Simulation summary

formula; symmetry; case; theory; remark; result
amorphous Ga-Zn-O with Ga:Zn = 1:2; -; "O atom (bonded to 1 Ga and 2 Zn; 3.36 Å from the defect) at an O vacancy (charge +2; the missing O was bonded to 1 Ga and 2 Zn; nearest metals Zn at 2.5 Å, Zn at 2.5 Å, Ga at 2.9 Å, Ga at 3.1 Å and Ga at 3.4 Å)"; HSE06 on r²SCAN geometries; "such values missed their lab check; a learned potential made the glass; includes a lasting rearrangement of the glass"; quadrupole coupling C_Q of ¹⁷O 5.30 MHz
OsAl intermetallic; Pm-3m; boron interstitial migration; r²SCAN+rVV10 + harmonic transition-state theory on rescaled r²SCAN geometries and vibrations; not checked against measurements; "log10 of the diffusivity in m²/s (100 °C) -30.1; log10 of the diffusivity in m²/s (400 °C) -19.1; log10 of the diffusivity in m²/s (800 °C) -14.0; activation energy of diffusion (Arrhenius slope at 400 °C) 1.83 eV; log10 of the diffusion prefactor D0 in m²/s (400 °C) -5.5"
MnP-type MoAs; -; after r2SCAN structural relaxation, unit cell with b < a < c; r²SCAN + Boltzmann transport with a constant mean free path; this method missed its lab check; "ordinary weak-field Hall coefficient at 295 K (negative if electron-like) (field along a) -4.57 ×10⁻¹⁰ m³/C; ordinary weak-field Hall coefficient at 295 K (negative if electron-like) (field along b) -6.97 ×10⁻¹⁰ m³/C; ordinary weak-field Hall coefficient at 295 K (negative if electron-like) (field along c) 2.52 ×10⁻¹⁰ m³/C; ordinary weak-field Hall coefficient at 295 K (negative if electron-like) (averaged over directions) -3.01 ×10⁻¹⁰ m³/C"
bare Al(111); -; "O atom (in C8H10O2Ru; bonded to C; one of 2 alike) of the adsorbed product of the step Ru(dmbd)(CO)3 → Ru(dmbd)(CO)2* + CO* (dmbd = 2,3-dimethylbutadiene), coverage 0.91 per nm²"; RPBE ΔSCF on r²SCAN+rVV10 geometries; "not checked against measurements; the product may have lower forms"; core-level O 1s binding-energy shift (relative to O bonded to C in gaseous Ru(dmbd)(CO)3, after adding the adsorbate-free surface's work function) -2.28 eV
TiAl intermetallic; P4/mmm; randomly distributed O interstitials, c = 11.8/100 per lattice site; LDA on PBEsol geometries; -; density of states at the Fermi level 0.72 states/(eV atom)
zinc indium gallium oxide ZnInGaO4; R3m; hafnium substitutional on zinc (Hf_{Zn}); r²SCAN; -; Bader charge of the Hf atom (defect charge +2) 2.62 e
SiClI3* ⟶ SiI3* + Cl* at the Si-terminated (011) facet of PtSi (lattice constants b < a < c); -; -; harmonic transition-state theory on RPBE//rev-vdW-DF2; "the path may rise further; it probably has a faster way to split; only an estimate, as no saddle converged"; log10 of the reaction probability per collision from the gas (300 °C) -8.6
the reaction HCOOH* → COOH* + H* on Mo(110) precovered with 5.3 Cl per nm²; -; 1.12 nm² cell; harmonic transition-state theory on RPBE//rev-vdW-DF2; "the barrier may be too high, as the path starts above the reactants' lowest state; the layer rearranges into a higher form than its reference, and a lower one may exist; any barrier to entering the layer is left out"; log10 of the reaction probability per collision from the gas (300 °C, if the layer doesn't block it) -6.8
c-Si; -; cobalt interstitial migration, path: the lowest for long-range travel, charge 0; HSE06; "a rival form or path lies close; the same calculation in r2SCAN missed its lab check"; "migration volume (positive if pressure raises the barrier) 4.2 Å³; slope of the migration barrier with tensile biaxial strain in the (001) plane (minimum over orientations) -44 meV/%; slope of the migration barrier with tensile biaxial strain in the (001) plane (maximum over orientations) -26 meV/%; slope of the migration barrier with tensile strain under uniaxial stress along [110] (minimum over orientations) -27 meV/%; slope of the migration barrier with tensile strain under uniaxial stress along [110] (maximum over orientations) -6 meV/%"
the reaction CH2C(C)CCHCHC* → CCHCHC* + CH2CC* on Ru(0001); -; -; rev-vdW-DF2; this method missed its lab check; activation barrier from the adsorbed reactant 0.71 eV
amorphous multicomponent oxide with In, Ga and Zn cations in a mole ratio of 3:1:1; -; "O atom (bonded to 2 In and 2 Zn; to 1 In and 3 Zn without the defect; 1.76 Å from the defect) at an O vacancy (charge +2; the missing O was bonded to 2 In and 2 Zn; nearest metals In at 2.0 Å, Zn at 2.3 Å, Zn at 2.3 Å, In at 3.0 Å and Zn at 3.4 Å)"; r²SCAN; "such values missed their lab check; a learned potential made the glass; includes a lasting rearrangement of the glass"; "quadrupole coupling C_Q of ¹⁷O 0.65 MHz; field-gradient asymmetry η 0.69"
body-centered cubic Nb; -; substitutional ruthenium dopant (Ru_{Nb}); RPBE; the same calculation in PBEsol missed its lab check; "relaxation volume -5.6 Å³; slope of the formation energy with tensile biaxial strain in the (110) plane 30 meV/%; slope of the formation energy with tensile strain under uniaxial stress along [100] 17 meV/%"
amorphous SiOₓ with x = 1.5 (modelled as Si44O66); -; reaction Si-O + H2O → Si-OH + H-O of one molecule with one Si-O bond, at the bond with the lowest transition state found; PBE0-D3(BJ) on r²SCAN+rVV10 geometries; "barely checked against measurements; the glass is a bond-switching model; probably about 0.2 eV too low, to judge by coupled cluster on molecules"; activation barrier (from the molecule's lowest state beside the bond) 0.89 eV
oxygen vacancy in amorphous indium–gallium–zinc oxide (In:Ga:Zn atomic ratio 3:1:2); -; 168-atom model no. 3; HSE06 + transition-state theory with r²SCAN prefactors; "a learned potential made the glass; not checked against measurements; corrected for the glass's own relaxation"; "activation energy of the defect's diffusivity (charge +2, 100 to 400 °C) 1.42 eV; log10 of the diffusivity's Arrhenius prefactor in cm²/s (charge +2, 100 to 400 °C) -1.2"
interstitial O in amorphous In-Ga-Zn-O with an In:Ga:Zn atomic ratio of 4:1:1; -; at a site where it rests at charge 0 as a peroxide ion, with O bonded to Ga at 1.89 Å, In at 2.26 Å, and O bonded to Zn at 1.98 Å, In at 2.21 Å, Ga at 2.21 Å; HISS; "a learned potential made the glass; not checked against measurements, and a related check on crystals missed; a single hole may be bound too weakly; one site in one model; includes a lasting rearrangement of the glass"; effective correlation energy U 0.23 eV
β-Ga2O3; C2/m; oxygen–oxygen complex (O_{i}–O_{i}), q = -1, S = 1/2, approximately Ci symmetry; r²SCAN on HSE06 geometries; this charge is never the stable one; "net spin on all the Ga atoms 0.00 electrons; net spin on all the O atoms 1.00 electrons"
gas-phase ion-pair formation e⁻ + B(OMe)3 → B(OMe)2⁺ + OCH3⁻ + e⁻; -; -; B2GP-PLYP-D3(BJ)//ωB97X-D3(BJ); not checked against measurements; thermochemical threshold energy at 0 K 10.15 eV
SiO2; P3121; α-quartz, uniaxial compression along [0001], all other stress components relaxed; HSE06 on r²SCAN geometries; "not checked against measurements; in r2SCAN an instability sets in before the peak"; ideal compressive strength (estimated at r2SCAN's peak strain) 15.9 GPa
gaseous SiEt2; -; name: diethylsilicon; PBE0-D3(BJ)//ωB97X-D3(BJ); not checked against measurements; "vertical ionization energy 7.79 eV; adiabatic ionization energy 7.31 eV; vertical electron affinity 0.52 eV; anion vertical detachment energy 0.71 eV"
amorphous In-Ga-Zn oxide (In:Ga:Zn = 1:1:4); -; "O atom (bonded to 1 Ga and 2 Zn; to 1 In, 1 Ga and 2 Zn without the defect; 2.91 Å from the defect) at interstitial H (charge -1; as H on metal; nearest metals In at 1.8 Å, In at 2.0 Å, Zn at 3.0 Å, Zn at 3.0 Å and Zn at 3.2 Å)"; HSE06 on r²SCAN geometries; "such values missed their lab check; a learned potential made the glass; usually not the lowest form at this charge; includes a lasting rearrangement of the glass"; quadrupole coupling C_Q of ¹⁷O 3.57 MHz
isolated neutral Kr–Tc atom pair; -; state: lowest found, energy reference: free atoms; scalar-relativistic Hartree-Fock; not checked against measurements; "interaction energy (2.2 Å apart) 3.093 eV; interaction energy (2.4 Å apart) 1.901 eV; interaction energy (2.6 Å apart) 1.250 eV; interaction energy (2.8 Å apart) 0.854 eV; interaction energy (3 Å apart) 0.589 eV"
zinc-blende CdTe; -; zinc substitutional on cadmium (Zn_{Cd}), with 1 × 10²⁰ cm⁻³ of charge-neutral defects; r²SCAN + T-matrix and Boltzmann transport; "this method missed its lab check; a lower structure may have been missed; this charge state may not be the stable one"; "mean phonon-defect scattering rate from the mass change alone (0.5 THz) 0.034 ns⁻¹; mean phonon-defect scattering rate from the mass change alone (1 THz) 2.4 ns⁻¹; mean phonon-defect scattering rate from the mass change alone (1.5 THz) 13 ns⁻¹"
dissociative electron attachment to gas-phase ReF yielding F⁻ and Re; -; -; r²SCAN-D4//ωB97X-D3(BJ); "not checked against measurements; includes a large, rough spin-orbit shift; a ground state's spin is unsure"; thermochemical threshold energy at 0 K 1.45 eV
the gas-phase dissociation In(tBu)2 → In(tBu) + tBu; -; -; B2GP-PLYP-D3(BJ)//ωB97X-D3(BJ); not checked against measurements; bond dissociation energy at 0 K 0.68 eV